First-principles data

formula & symmetry & case & method & result \\
\hline
Y2Cu2Te & P-6m2 & - & DFT-r2SCAN & cell length a 4.132 Å; length of lattice vector c 7.837 Å; mass density 6.197 g/cm3; average nearest-neighbor distance ⟨dNN⟩ 2.791 Å; average bond length from Te to its 6 closest atoms 3.172 Å \\
trigonal FeZn2Al6 & P31m & zinc-site magnesium, 1 out of 12 & DFT-r2SCAN & cell length a 7.121 Å; length of lattice vector c 3.023 Å; mean dopant-site bond length (CN = 11) 2.813 Å; relative change in volume per atom 1.088 % \\
Ru5Rh3Co4 & P3m1 & Cu substituting for Co (next to 6 Co, 3 Rh and 3 Ru), 25% Cu & DFT-PBEsol & cell length a 2.653 Å; length of lattice vector c 24.91 Å; mean dopant-site bond length (CN = 12) 2.642 Å; relative change in volume per atom 0.920 % \\
trigonal CV2 & P-3m1 & carbon-site oxygen, 1 out of 9 & DFT-r2SCAN & cell length a 2.878 Å; length of lattice vector c 4.485 Å; mean dopant-site bond length (CN = 6) 2.040 Å; relative change in volume per atom -0.296 % \\
Hf2V3Fe & R-3m & Zr substituting for Hf, 1 in 8 & DFT-r2SCAN & cell length a 5.171 Å; length of lattice vector c 12.00 Å; mean dopant-site bond length (CN = 16) 3.022 Å; relative change in volume per atom 0.298 % \\
tetragonal MnPt3Al2 & P4/mmm & platinum-site cobalt (next to 8 Al and 4 Pt), 1 out of 12 & DFT-r2SCAN & cell length a 2.880 Å; length of lattice vector c 10.36 Å; mean dopant-site bond length (CN = 12) 2.683 Å; relative change in volume per atom -1.089 % \\
In4SSe2Te3 & Cm & Bi substituting for Te (site 1 of 3), 1 in 9 & rVV10 & cell length a 7.278 Å; b 4.082 Å; length of lattice vector c 20.01 Å; mean dopant-site bond length (CN = 6) 3.215 Å; relative change in volume per atom -1.539 % \\
Mg3Cd4ZnO8 & Pmm2 & - & DFT-r2SCAN & cell length a 3.172 Å; b 6.373 Å; length of lattice vector c 8.969 Å \\